With r2SCAN+rVV10, we obtain for the FeTe2(100) surface (#12) a surface energy of 0.41 J/m2.